{"compound": "In5PAs4", "space_group": "I-4m2", "system": "+2.4% biaxial strain in the (001) plane", "method": "rev-vdW-DF2", "strain energy per atom [meV per atom]": 6.499, "average in-plane stress (tensile positive) [GPa]": 1.534}
{"compound": "ilmenite-type magnesium titanium trioxide", "system": "-4.5% uniaxial strain along [0001]", "method": "rigid-ion Morse (force field)", "strain energy per atom [meV per atom]": 16.55, "uniaxial stress (tension positive) [GPa]": -11.13}
{"compound": "Cd4HgSTe4", "space_group": "R3m", "system": "+1.6% biaxial strain in the (0001) plane", "method": "r2SCAN+SOC", "strain energy per atom [meV per atom]": 3.862, "average in-plane stress (tensile positive) [GPa]": 1.152}
{"compound": "Zn3Mg2S5", "space_group": "R3m", "system": "+1.12% shear strain between [1-100] and [11-20]", "method": "GGA-PBEsol", "strain energy per atom [meV per atom]": 0.214, "shearing stress (τ) [GPa]": 0.299}
{"compound": "MoW3S5Se3", "space_group": "P3m1", "system": "+0.8% uniaxial strain along [11-20]", "method": "CHGNet 0.3.0+D3(BJ) (machine-learned potential)", "strain energy per atom [meV per atom]": 0.356, "uniaxial stress (tension positive) [GPa]": 0.751}
{"compound": "Mg2Si (dimagnesium silicide)", "space_group": "Fm-3m", "system": "+1.5% biaxial strain in the (110) plane", "method": "GGA-PBEsol", "strain energy per atom [meV per atom]": 3.784, "average in-plane stress (tensile positive) [GPa]": 1.865}
{"compound": "Zn4CdS3Te2", "space_group": "R3m", "system": "-1.5% biaxial strain in the (11-20) plane", "method": "Stillinger-Weber (force field)", "strain energy per atom [meV per atom]": 5.031, "average in-plane stress (tensile positive) [GPa]": -2.239}
{"compound": "H4SnP2F2", "space_group": "C2/m", "system": "-3% biaxial strain in the (001) plane, other dimensions held", "method": "r2SCAN+D3(BJ)", "strain energy per atom [meV per atom]": 6.895, "average in-plane stress (tensile positive) [GPa]": -2.827}